Calculations on a (111)-oriented surface of FeIr<sub>3</sub> (space group Pm-3m, #221) (8.7 Å thick film) with revPBE (remark: doubtful) yield an average DOS within approximately ±0.2 eV of the Fermi level of 1.294 states/eV per atom.
With r²SCAN, we obtain for the (100) surface of FeB-type HfSi (space group Pnma) (13.7 Å film) an E<sub>surf</sub> of 2.62 J/m2.
With MACE-MPA-0 (machine-learned potential), we obtain for SrPd3Pt2 (space group Cmmm) a polycrystalline transverse sound velocity of 2.077 km s⁻¹ and a Debye temperature from elastic constants of 258.6 K.
Calculations on a (001) film of NiSi (about 11 Å thick, with Pd for the outermost Ni) with r²SCAN yield a work function of 4.58 eV.
Calculations on S substituting for Cl (S<sub>Cl</sub>) in rocksalt CsCl (site fraction 1/16) with GGA-PBE (remark: doubtful) yield a maximum site-projected spin moment of 0.500 μB.
Calculations on Ga<sub>3</sub>AlN<sub>3</sub>As (space group P3m1, #156) with SCAN (remark: doubtful) yield an average DOS within approximately ±0.4 eV of the Fermi level of 0.091 states/eV per atom.
With GGA-PBEsol, we obtain for Co substituting for Mn (Co<sub>Mn</sub>) in CuAu-I-type PtMn (site fraction 1/16) a lattice parameter a of 2.736 Å, a c-axis lattice parameter of 3.691 Å, a mean dopant–neighbour distance over the 12 closest atoms of 2.681 Å and a change in average atomic volume of -0.515 %.
With GGA-PBEsol, we obtain for a neutral vacancy on the vanadium sublattice (v<sub>V</sub>) in a sheet of VOCl (calculated in a cell of 24 atoms) an average DOS within approximately ±0.4 eV of the Fermi level of 0.682 states/eV per atom, a spin polarization around the Fermi energy of 96.63 %, a net spin magnetisation per cell of 11 μB and a maximum site-projected spin moment of 1.225 μB.
With HSE, we obtain for a (110)-oriented surface of Na<sub>2</sub>Mg<sub>2</sub>SbAs (space group Pmma, #51) (9.0 Å thick film) an E<sub>vac</sub> − E<sub>CBM</sub> of 2.90 eV.
With revTPSS, we obtain for WMoGe<sub>2</sub>Si<sub>2</sub> (space group P1, #1) an average DOS within approximately ±0.4 eV of the Fermi level of 0.184 states/eV per atom.
Calculations on neutral antisite Bi on the Sb sublattice (Bi<sub>Sb</sub>) in BiSbTe<sub>3</sub> (space group C2/m, #12) (calculated in a cell of 30 atoms) with B3LYP yield a calculated maximum bandgap in the neighbourhood of the Fermi energy of 0.854 eV and a calculated HOMO-LUMO energy gap ΔE<sub>HL</sub> of 0.854 eV.
With GGA-PBEsol, we obtain for Ti<sub>4</sub>AlCN<sub>2</sub> (space group P3m1, #156) a formation energy from the elements of -1.39 eV per atom.
Calculations on the (010) surface of In5P3As2 (space group Cm) (6.4 Å film) with GGA-PBE yield an E<sub>vac</sub> − E<sub>CBM</sub> of 4.43 eV.
Calculations on KNaPd<sub>4</sub>O<sub>6</sub> (space group R3m, #160) with GGA-PBEsol (remark: doubtful: it includes the strain energy of another functional's geometry) yield a ΔH<sub>mix</sub> relative to KPd<sub>2</sub>O<sub>3</sub> (R-3m) and NaPd<sub>2</sub>O<sub>3</sub> (R-3m) of 10.03 meV per atom.
With r²SCAN+SOC, we obtain for zincblende CuI (remark: doubtful: it includes the strain energy of another functional's geometry) a formation energy from the elements of -0.30 eV per atom. As measured, CuI (F-43m) has a formation enthalpy of -67.8 kJ/mol (marshite, 298 K).
Calculations on the (11-20) surface of CoNiAs2 (space group P-3m1) (7.2 Å film) with LDA yield a work function of 5.22 eV.